Calculated properties

- tetragonal BaAl2Ge2 (100) surface (No. 139), thickness t = 4.3 Å: HSE06 (remark: doubtful) density of states within about 0.2 eV of the Fermi energy 0.404 states/eV per atom
- FeCoPtNi (I-4m2), (100) surface, 7.3 Å film: r2SCAN density of states within about 0.2 eV of the Fermi energy 0.789 states/eV per atom, spin polarization near the Fermi level -65.24 %, maximum spin magnetic moment on a single atom 3.286 μB
- hexagonal Ca3PtAl3Sn2 (10-10) surface (No. 189), thickness t = 12.5 Å: r2SCAN density of states within about 0.2 eV of the Fermi energy 0.456 states/eV per atom
- tetragonal Ti3Pt5 (110) surface (No. 123), thickness t = 4.7 Å: PBEsol density of states within about 0.2 eV of the Fermi energy 0.857 states/eV per atom
- Ag3Sn (P63/mmc), (10-10) surface, 10.3 Å film: WC (remark: doubtful) density of states within about 0.2 eV of the Fermi energy 0.393 states/eV per atom
- orthorhombic FeRh2Al8 (001) surface (No. 71), thickness t = 16.0 Å: HSE06 (remark: not the ground state) density of states within about 0.2 eV of the Fermi energy 0.254 states/eV per atom, spin polarization near the Fermi level 21.81 %, maximum spin magnetic moment on a single atom 2.335 μB
- hexagonal Ca5ZnPb3 (11-20) surface (No. 193), thickness t = 9.4 Å: vdW-DF3-opt1 density of states within about 0.2 eV of the Fermi energy 0.767 states/eV per atom
- rhombohedral Zr3TaTe8 (No. 166), sheet, 2-layer slab: optPBE-vdW (remark: doubtful) density of states within about 0.2 eV of the Fermi energy 0.390 states/eV per atom
- tetragonal RuRh2Co (110) surface (No. 123), thickness t = 5.6 Å: r2SCAN density of states within about 0.2 eV of the Fermi energy 1.161 states/eV per atom, spin polarization near the Fermi level -8.12 %, maximum spin magnetic moment on a single atom 2.141 μB
- PdSe (palladium(II) selenide), (11-20) film, ≈11 Å thick, Se → Te substitution at the outermost Se sites: rev-vdW-DF2 density of states within about 0.2 eV of the Fermi energy 0.448 states/eV per atom
- ScNb2B4 (Immm), (100) surface, 7.8 Å film: r2SCAN density of states within about 0.2 eV of the Fermi energy 0.454 states/eV per atom
- Cr2CoGe (F-43m), (110) surface, 8.1 Å film: PBEsol (remark: doubtful) density of states within about 0.2 eV of the Fermi energy 1.108 states/eV per atom, spin polarization near the Fermi level 59.68 %, maximum spin magnetic moment on a single atom 2.350 μB
- tetragonal Hf2CrIn (110) surface (No. 123), thickness t = 4.6 Å: r2SCAN (remark: doubtful) density of states within about 0.2 eV of the Fermi energy 1.042 states/eV per atom
- Nb2RuAl3, (10-10) film, thickness: approx. 13 Å, indexing: ordered cell: HISS+SOC density of states within about 0.2 eV of the Fermi energy 0.451 states/eV per atom
- Ti2CoCu (P4mm), (110) surface, 8.6 Å film: r2SCAN (remark: doubtful) density of states within about 0.2 eV of the Fermi energy 0.920 states/eV per atom, spin polarization near the Fermi level -18.50 %, maximum spin magnetic moment on a single atom 1.457 μB
- orthorhombic LuAu3 (No. 59): HSE06 density of states within about 0.2 eV of the Fermi energy 0.295 states/eV per atom
- tetragonal Sc2BiO (No. 129): HSEsol density of states within about 0.2 eV of the Fermi energy 0.353 states/eV per atom
- rhombohedral Ti4Ru (10-10) surface (No. 166), thickness t = 5.1 Å: HSE06 density of states within about 0.2 eV of the Fermi energy 0.654 states/eV per atom
- hexagonal Mg3La3Pt2Pd (No. 189): HSEsol density of states within about 0.2 eV of the Fermi energy 0.615 states/eV per atom
- BaPt4Al4, (101) film, slab thickness of about 8 Å, indexed in the ordered cell, Al atoms nearest the surface replaced with In: PBEsol density of states within about 0.2 eV of the Fermi energy 0.484 states/eV per atom
- rhombohedral Mg2Sc2Ag3 (0001) surface (No. 166), thickness t = 14.2 Å: r2SCAN+SOC density of states within about 0.2 eV of the Fermi energy 0.668 states/eV per atom
- cubic CeO (cerium monoxide) (No. 225), (001)-oriented surface, thickness t = 7.4 Å: r2SCAN density of states within about 0.2 eV of the Fermi energy 2.000 states/eV per atom
- W2Ga2Al7, (010) film, slab thickness of about 12 Å, indexed in the ordered cell, Ga atoms nearest the surface replaced with In: LDA (VWN) density of states within about 0.2 eV of the Fermi energy 0.473 states/eV per atom
- tetragonal VMo2B2 (No. 127): MS-B86bl density of states within about 0.2 eV of the Fermi energy 0.460 states/eV per atom
- TaCo2Ni (I-4m2), (100) surface, 5.4 Å film: r2SCAN density of states within about 0.2 eV of the Fermi energy 0.932 states/eV per atom, spin polarization near the Fermi level -20.68 %, maximum spin magnetic moment on a single atom 1.950 μB
- Sc3Ir2Co (P-3m1), (10-10) surface, 7.7 Å film: PBEsol density of states within about 0.2 eV of the Fermi energy 0.758 states/eV per atom, maximum spin magnetic moment on a single atom 0.000 μB
- Sc3IrRh2Sn3 (P-62m): LDA density of states within about 0.2 eV of the Fermi energy 0.660 states/eV per atom
- tetragonal MnFe2PdNi2 (110) surface (No. 123), thickness t = 3.7 Å: r2SCAN density of states within about 0.2 eV of the Fermi energy 0.607 states/eV per atom, maximum spin magnetic moment on a single atom 4.095 μB
- cubic TiAu2Al (110) surface (No. 225), thickness t = 11.3 Å: LDA density of states within about 0.2 eV of the Fermi energy 0.812 states/eV per atom
- ZrNiAuAl (P-3m1), (10-10) surface, 14.7 Å film: r2SCAN+rVV10 density of states within about 0.2 eV of the Fermi energy 0.588 states/eV per atom
- tetragonal Zr5Ru4Ni (No. 123): LDA density of states within about 0.2 eV of the Fermi energy 0.633 states/eV per atom
- Hf3Nb2C3N2, (110) film, slab thickness of about 9 Å, indexed in the ordered cell, C atoms nearest the surface replaced with B: HSE06 density of states within about 0.2 eV of the Fermi energy 0.193 states/eV per atom